| Crystal | System | Functional | Remark | Result |
|---|---|---|---|---|
| gaseous AsCl2(NHMe) | name: dichloro(methylamino)arsine | binary-encounter-Bethe (BEB) theory on G0W0 levels//ωB97X-D3(BJ) | not checked against measurements | kiz (Maxwellian, Te = 2 eV) 3.9e-16 m³/s; kiz (Maxwellian, Te = 3 eV) 3.4e-15 m³/s; kiz (Maxwellian, Te = 5 eV) 2.3e-14 m³/s; kiz (Maxwellian, Te = 10 eV) 1.2e-13 m³/s |
| gaseous Ni(dmae)2 | name: bis(2-dimethylaminoethoxo)nickel | binary-encounter-Bethe (BEB) theory on G0W0 levels//ωB97X-D3(BJ) | not checked against measurements | kiz (Maxwellian, Te = 2 eV) 1.3e-15 m³/s; kiz (Maxwellian, Te = 3 eV) 8.5e-15 m³/s; kiz (Maxwellian, Te = 5 eV) 4.9e-14 m³/s; kiz (Maxwellian, Te = 10 eV) 2.5e-13 m³/s |
| gaseous SiPhCl2 | name: dichloro(phenyl)silicon | binary-encounter-Bethe (BEB) theory on G0W0 levels//ωB97X-D3(BJ) | not checked against measurements | kiz (Maxwellian, Te = 2 eV) 7.4e-16 m³/s; kiz (Maxwellian, Te = 3 eV) 5.6e-15 m³/s; kiz (Maxwellian, Te = 5 eV) 3.5e-14 m³/s; kiz (Maxwellian, Te = 10 eV) 1.7e-13 m³/s |
| gaseous Rh(OH) | name: hydroxorhodium | binary-encounter-Bethe (BEB) theory on Hartree-Fock orbitals with an ωB97M-V threshold | not checked against measurements | kiz (Maxwellian, Te = 2 eV) 3e-16 m³/s |
| gaseous Mo(NtBu)(NH2) | name: amido(tert-butylimido)molybdenum | binary-encounter-Bethe (BEB) theory on G0W0 levels//ωB97X-D3(BJ) | not checked against measurements | kiz (Maxwellian, Te = 2 eV) 1.2e-15 m³/s; kiz (Maxwellian, Te = 3 eV) 7.6e-15 m³/s; kiz (Maxwellian, Te = 5 eV) 4e-14 m³/s; kiz (Maxwellian, Te = 10 eV) 1.8e-13 m³/s |
| gaseous MoMeCl | name: chloro(methyl)molybdenum | binary-encounter-Bethe (BEB) theory on G0W0 levels//ωB97X-D3(BJ) | not checked against measurements | kiz (Maxwellian, Te = 2 eV) 7e-16 m³/s; kiz (Maxwellian, Te = 3 eV) 4.7e-15 m³/s; kiz (Maxwellian, Te = 5 eV) 2.5e-14 m³/s; kiz (Maxwellian, Te = 10 eV) 1.1e-13 m³/s |
| gaseous AlMe2(PH3) | name: dimethyl(phosphine)aluminium | binary-encounter-Bethe (BEB) theory on G0W0 levels//ωB97X-D3(BJ) | not checked against measurements | kiz (Maxwellian, Te = 2 eV) 1.7e-15 m³/s; kiz (Maxwellian, Te = 3 eV) 7.8e-15 m³/s; kiz (Maxwellian, Te = 5 eV) 3.5e-14 m³/s; kiz (Maxwellian, Te = 10 eV) 1.4e-13 m³/s |
| gaseous Ge(dmamp)2 | name: bis(1-dimethylamino-2-methyl-2-propoxo)germanium | binary-encounter-Bethe (BEB) theory on G0W0 levels//ωB97X-D3(BJ) | not checked against measurements | kiz (Maxwellian, Te = 2 eV) 1.7e-15 m³/s; kiz (Maxwellian, Te = 3 eV) 1.1e-14 m³/s; kiz (Maxwellian, Te = 5 eV) 6.8e-14 m³/s; kiz (Maxwellian, Te = 10 eV) 3.4e-13 m³/s |
| gaseous P(SH) | name: (sulfanyl)phosphorus | binary-encounter-Bethe (BEB) theory on G0W0 levels//ωB97X-D3(BJ) | not checked against measurements; a ground state's spin is unsure | kiz (Maxwellian, Te = 2 eV) 4.4e-16 m³/s; kiz (Maxwellian, Te = 3 eV) 3e-15 m³/s; kiz (Maxwellian, Te = 5 eV) 1.6e-14 m³/s; kiz (Maxwellian, Te = 10 eV) 7.2e-14 m³/s |
| gaseous Ga(NHMe) | name: (methylamido)gallium | binary-encounter-Bethe (BEB) theory on Hartree-Fock orbitals with an ωB97M-V threshold | not checked against measurements | kiz (Maxwellian, Te = 2 eV) 6.3e-16 m³/s; kiz (Maxwellian, Te = 3 eV) 3.6e-15 m³/s; kiz (Maxwellian, Te = 5 eV) 1.8e-14 m³/s |
| gaseous Pd(OH)2 | name: dihydroxopalladium | binary-encounter-Bethe (BEB) theory on G0W0 levels//ωB97X-D3(BJ) | not checked against measurements | kiz (Maxwellian, Te = 2 eV) 2.4e-16 m³/s; kiz (Maxwellian, Te = 3 eV) 2e-15 m³/s; kiz (Maxwellian, Te = 5 eV) 1.3e-14 m³/s; kiz (Maxwellian, Te = 10 eV) 6.9e-14 m³/s |
| gaseous CH2FBr | name: bromofluoromethane | binary-encounter-Bethe (BEB) theory on G0W0 levels//ωB97X-D3(BJ) | not checked against measurements | kiz (Maxwellian, Te = 2 eV) 1.6e-16 m³/s; kiz (Maxwellian, Te = 3 eV) 1.4e-15 m³/s; kiz (Maxwellian, Te = 5 eV) 9.6e-15 m³/s; kiz (Maxwellian, Te = 10 eV) 5.1e-14 m³/s |
| gaseous B(OEt) | name: ethoxoboron | binary-encounter-Bethe (BEB) theory on G0W0 levels//ωB97X-D3(BJ) | not checked against measurements | kiz (Maxwellian, Te = 2 eV) 2.5e-16 m³/s; kiz (Maxwellian, Te = 3 eV) 1.8e-15 m³/s; kiz (Maxwellian, Te = 5 eV) 1.1e-14 m³/s; kiz (Maxwellian, Te = 10 eV) 6e-14 m³/s |
| gaseous AlMe2(OtBu) | name: (tert-butoxo)dimethylaluminium | binary-encounter-Bethe (BEB) theory on G0W0 levels//ωB97X-D3(BJ) | not checked against measurements | kiz (Maxwellian, Te = 2 eV) 4.3e-16 m³/s; kiz (Maxwellian, Te = 3 eV) 3.9e-15 m³/s; kiz (Maxwellian, Te = 5 eV) 2.8e-14 m³/s; kiz (Maxwellian, Te = 10 eV) 1.6e-13 m³/s |
| gaseous NbF3 | name: niobium trifluoride | binary-encounter-Bethe (BEB) theory on G0W0 levels//ωB97X-D3(BJ) | not checked against measurements; a ground state's spin is unsure | kiz (Maxwellian, Te = 2 eV) 2.1e-16 m³/s; kiz (Maxwellian, Te = 3 eV) 1.4e-15 m³/s; kiz (Maxwellian, Te = 5 eV) 8.8e-15 m³/s; kiz (Maxwellian, Te = 10 eV) 4.7e-14 m³/s |
| gaseous CF3CH2OCF2CHF2 | name: 1,1,2,2-tetrafluoroethyl 2,2,2-trifluoroethyl ether | binary-encounter-Bethe (BEB) theory on G0W0 levels//ωB97X-D3(BJ) | not checked against measurements | kiz (Maxwellian, Te = 2 eV) 4.3e-17 m³/s; kiz (Maxwellian, Te = 3 eV) 7e-16 m³/s; kiz (Maxwellian, Te = 5 eV) 8e-15 m³/s; kiz (Maxwellian, Te = 10 eV) 6.6e-14 m³/s |
| gaseous TeS2 | name: tellurium disulfide | binary-encounter-Bethe (BEB) theory on G0W0 levels//ωB97X-D3(BJ) | not checked against measurements | kiz (Maxwellian, Te = 2 eV) 7.3e-16 m³/s; kiz (Maxwellian, Te = 3 eV) 5.1e-15 m³/s; kiz (Maxwellian, Te = 5 eV) 2.8e-14 m³/s; kiz (Maxwellian, Te = 10 eV) 1.2e-13 m³/s |
| gaseous VOBr3 | name: tribromooxovanadium | binary-encounter-Bethe (BEB) theory on G0W0 levels//ωB97X-D3(BJ) | not checked against measurements | kiz (Maxwellian, Te = 2 eV) 4e-16 m³/s; kiz (Maxwellian, Te = 3 eV) 3.7e-15 m³/s; kiz (Maxwellian, Te = 5 eV) 2.5e-14 m³/s; kiz (Maxwellian, Te = 10 eV) 1.3e-13 m³/s |
| gaseous SiH2(OSiH3) | name: dihydrido(siloxo)silicon | binary-encounter-Bethe (BEB) theory on G0W0 levels//ωB97X-D3(BJ) | not checked against measurements | kiz (Maxwellian, Te = 2 eV) 3e-16 m³/s; kiz (Maxwellian, Te = 3 eV) 2.3e-15 m³/s; kiz (Maxwellian, Te = 5 eV) 1.4e-14 m³/s; kiz (Maxwellian, Te = 10 eV) 7.2e-14 m³/s |
| gaseous B(SiH3) | name: (silyl)boron | binary-encounter-Bethe (BEB) theory on G0W0 levels//ωB97X-D3(BJ) | not checked against measurements; a structure keeps a stray imaginary mode | kiz (Maxwellian, Te = 2 eV) 4.3e-16 m³/s; kiz (Maxwellian, Te = 3 eV) 2.7e-15 m³/s; kiz (Maxwellian, Te = 5 eV) 1.4e-14 m³/s; kiz (Maxwellian, Te = 10 eV) 6.3e-14 m³/s |
| gaseous SiH2(NMe3) | name: dihydrido(trimethylamine)silicon | binary-encounter-Bethe (BEB) theory on G0W0 levels//ωB97X-D3(BJ) | not checked against measurements | kiz (Maxwellian, Te = 2 eV) 1.3e-15 m³/s; kiz (Maxwellian, Te = 3 eV) 6.9e-15 m³/s; kiz (Maxwellian, Te = 5 eV) 3.2e-14 m³/s; kiz (Maxwellian, Te = 10 eV) 1.4e-13 m³/s |
| gaseous PtCl4 | name: platinum tetrachloride | binary-encounter-Bethe (BEB) theory on Hartree-Fock orbitals with an ωB97M-V threshold | not checked against measurements | kiz (Maxwellian, Te = 2 eV) 1.8e-16 m³/s; kiz (Maxwellian, Te = 3 eV) 2.1e-15 m³/s |
| gaseous Se(SiMe3)F | name: fluoro(trimethylsilyl)selenium | binary-encounter-Bethe (BEB) theory on G0W0 levels//ωB97X-D3(BJ) | not checked against measurements | kiz (Maxwellian, Te = 2 eV) 4.9e-16 m³/s; kiz (Maxwellian, Te = 3 eV) 3.8e-15 m³/s; kiz (Maxwellian, Te = 5 eV) 2.4e-14 m³/s; kiz (Maxwellian, Te = 10 eV) 1.3e-13 m³/s |
| gaseous IrMe | name: methyliridium | binary-encounter-Bethe (BEB) theory on G0W0 levels//ωB97X-D3(BJ) | not checked against measurements | kiz (Maxwellian, Te = 2 eV) 7.8e-16 m³/s; kiz (Maxwellian, Te = 3 eV) 4.7e-15 m³/s; kiz (Maxwellian, Te = 5 eV) 2.4e-14 m³/s; kiz (Maxwellian, Te = 10 eV) 9.7e-14 m³/s |